Formula	Symmetry	Theory	Volume per atom [A^3/atom]
SnCdO₃	R3c	B1WC	12.2